(010) Cd<sub>2</sub>HgTe<sub>3</sub> surface (space group Cmc2<sub>1</sub>, No. 36), 11.9 Å thick film; r2SCAN; surface energy σ: 0.2 J/m2
NaLiZnO2 (space group C2/m), (100) surface, 15.8 Å film; r2SCAN; surface energy σ: 0.6 J/m2
(11-20) AgMgSrZn surface (space group R3m, No. 160), 7.0 Å thick film; PBEsol; work function: 3.3 eV
CoIr<sub>4</sub> (space group I4/m, No. 87); r2SCAN; electronic DOS in a window of about ±0.2 eV centered on the Fermi energy: 0.845 states/eV per atom; spin polarization around the Fermi energy: -16.31 %; largest local magnetic moment (spin contribution): 1.907 μB
Ni<sub>2</sub>Si<sub>3</sub>V (space group P-4m2, No. 115), Bi replacing Si (Bi<sub>Si</sub>) (site 1 of 3), 8.33% Bi-doped; PBEsol; spin polarization around the Fermi energy: 9.02 %
Sc2AuAg3 (space group P4mm), In substituting for Ag (next to 5 Ag and 5 Sc), 1 in 12; r²SCAN+rVV10; ΔE<sub>sub</sub>: -0.2 eV
BaPdP (space group P213), neutral P interstitial, 24-atom cell, from the pure elements; PET-OMAD-S (machine-learned potential); formation energy E<sub>f</sub>: 1.2 eV
Al<sub>2</sub>CIn (space group P6<sub>3</sub>/mmc, No. 194), Zn replacing In (ZnIn), site fraction 1/8; LDA; electronic DOS in a window of about ±0.4 eV centered on the Fermi energy: 0.187 states/eV per atom
(110) PdPt<sub>8</sub> surface (space group I4/mmm, No. 139), 11.7 Å thick film; r²SCAN+SOC; electronic DOS in a window of about ±0.2 eV centered on the Fermi energy: 1.627 states/eV per atom
F<sub>6</sub>K<sub>3</sub>Zn (space group I4/m, No. 87), Ba replacing K (BaK) (8-fold site), site fraction 1/9; MS-PBEl (remark: doubtful: it includes the strain energy of another functional's geometry); ΔE<sub>sub</sub>: -5.8 eV
(010) AlGaNSb surface (space group Cc, No. 9), 3.7 Å thick film; optB88-vdW; ionization energy: 5.3 eV
Fe2Ir2Rh2Pt3 (space group Cm); LDA (remark: not the ground state); electronic DOS in a window of about ±0.4 eV centered on the Fermi energy: 1.250 states/eV per atom; spin polarization around the Fermi energy: 3.35 %; largest local magnetic moment (spin contribution): 2.532 μB
Sc4AsTe3 (space group Cmmm); PBEsol; electronic DOS in a window of about ±0.4 eV centered on the Fermi energy: 0.565 states/eV per atom
BaRh3Zn2 (space group P6/mmm); r2SCAN; lattice constant a: 5.628 Å; length of lattice vector c: 3.953 Å; ρ: 8.833 g/cc; avg. NN distance r<sub>NN</sub>: 2.674 Å; mean nearest-neighbour (NN) distance of barium for a coordination number of 18: 3.376 Å
Ta4Cr3C7 (space group R3); HSE12; electronic DOS in a window of about ±0.4 eV centered on the Fermi energy: 0.090 states/eV per atom; spin polarization around the Fermi energy: -73.75 %; largest local magnetic moment (spin contribution): 2.608 μB
LaTiSb2 (space group P4/nmm), neutral La vacancy, 32-atom cell; r2SCAN; mean radial displacement of the defect's first coordination shell (positive outward): -0.020 Å; largest displacement of a host atom: 0.110 Å
Zr2AsN (space group P4/mmm), (110) surface, 7.6 Å film; rev-vdW-DF2 (remark: doubtful: it includes the strain energy of another functional's geometry); surface energy σ: 0.2 J/m2
(110) Ba<sub>3</sub>Mg<sub>2</sub> surface (space group P4/mmm, No. 123), 9.1 Å thick film; HSE06 (remark: doubtful: it includes the strain energy of another functional's geometry); surface energy σ: 0.4 J/m2
NbO<sub>4</sub>V (space group Pmma, No. 51); mBEEF; electronic DOS in a window of about ±0.4 eV centered on the Fermi energy: 0.315 states/eV per atom; spin polarization around the Fermi energy: 66.04 %; largest local magnetic moment (spin contribution): 1.621 μB
ordered Li<sub>2</sub>TlI<sub>0.5</sub>Cl<sub>2.5</sub> (space group I-42m, No. 121); r2SCAN; Debye temperature from elastic constants: 167.8 K
(010) BrI<sub>2</sub>Na<sub>3</sub> surface (space group Immm, No. 71), 9.4 Å thick film; rSCAN (remark: doubtful: it includes the strain energy of another functional's geometry); surface energy σ: 0.1 J/m2
AlIn<sub>5</sub>P<sub>4</sub>Sb<sub>2</sub> (space group Pm, No. 6); SG4; cell volume per atom: 27 Å³/atom
S<sub>2</sub>Ti (space group C2/m, No. 12), nanosheet, 4 monolayers; r²SCAN+D3(BJ); cleaving energy: 0.5 J/m2
ordered BiSbS<sub>1.5</sub>Se<sub>1.5</sub> (space group Pmc2<sub>1</sub>, No. 26); SevenNet-0+D3(BJ) (machine-learned potential); cell volume per atom: 25 Å³/atom
BaAg2HfSe4 (space group I222); HSE06; cell volume per atom: 29 Å³/atom
GaAlP2 (space group P21/m), (001) surface, 19.3 Å film; HSE06; surface energy σ: 0.4 J/m2
ScPtGa (space group Pnma), Ta substituting for Sc, 1 in 8; r2SCAN; electronic DOS in a window of about ±0.4 eV centered on the Fermi energy: 0.463 states/eV per atom
Co<sub>3</sub>Ni<sub>2</sub>Pt, film with its surfaces parallel to the (100) planes, slab thickness of about 11 Å, indexed in the ordered cell, Ni atoms nearest the surface replaced with Pd; r2SCAN; net magnetic moment μ: 1.2 μ_B/atom
(100) InPu<sub>2</sub>Rh<sub>2</sub> surface (space group P4/mbm, No. 127), 3.7 Å thick film; PBEsol+SOC; net magnetic moment μ: 2.0 μ_B/atom
(10-10) CoO<sub>6</sub>Sb<sub>2</sub> surface (space group P-31m, No. 162), 9.0 Å thick film; MACE-MPA-0 (machine-learned potential) (remark: not the ground state); surface energy σ: 1.8 J/m2
ordered MoSSe<sub>0.5</sub>Te<sub>0.5</sub> (space group C2/m, No. 12), nanosheet, 1L nanosheet; r²SCAN+D3(BJ); formation energy per atom: -0.7 eV atom⁻¹
H<sub>2</sub>LiN (space group C2/c, No. 15), nanosheet, 2 monolayers; optB88-vdW; effective mass of electrons: 0.58 m_e